Calculated properties

bare Cu(111) slab, H2 adsorbed on a full inhibitor layer of ethanethiol (bound by EtSH → C2H5S* + ½ H2; 6.1 per nm²), surface cell area 1.48 nm² by transition-state theory on optB88-vdW//r2SCAN+rVV10 (remark: r2SCAN+rVV10 missed its lab check on layers' densities and losses) -> log10 of the rate constant of molecular desorption in s⁻¹ (150 °C) 11.4, log10 of the rate constant of molecular desorption in s⁻¹ (250 °C) 11.3, log10 of the rate constant of molecular desorption in s⁻¹ (350 °C) 11.3, log10 of the rate constant of molecular desorption in s⁻¹ (450 °C) 11.2
bare W(110) slab, Mo(CO)6 adsorbed on a full inhibitor layer of trimethylamine (bound by NMe3 → C3H8N* + ½ H2; 3.4 per nm²), less one molecule per cell,, surface cell area 1.48 nm² by transition-state theory on optB88-vdW//r2SCAN+rVV10 (remark: not checked against measurements; with estimated vibrations) -> log10 of the rate constant of molecular desorption in s⁻¹ (150 °C) 10.9, log10 of the rate constant of molecular desorption in s⁻¹ (250 °C) 12.5
Cu2O(100) with 5.6 bridging OH per nm² (a model of copper's native oxide), H2 adsorbed on a full inhibitor layer of 3-hexyne (bound by hexyne + H* → C6H11*; 2.8 per nm²), 1.43 nm² cell by transition-state theory on rev-vdW-DF2//r2SCAN+rVV10 (remark: r2SCAN+rVV10 missed its lab check on layers' densities and losses) -> log10 of the rate constant of molecular desorption in s⁻¹ (450 °C) 13.2
amorphous Si3N4 with 4.3 NH2 and 4.3 NH per nm², bis(ethylcyclopentadienyl)ruthenium adsorbed on a full inhibitor layer of pivalic acid (bound by tBuCOOH + NH2* → C5H9O2* + NH3; 3.4 per nm²), 1.16 nm² cell by transition-state theory on HSE06-D3(BJ)//r2SCAN+rVV10 (remark: not checked against measurements; one patch of a glass that a learned potential made; the slab has a lower form; with estimated vibrations) -> log10 of the rate constant of molecular desorption in s⁻¹ (150 °C) 12.0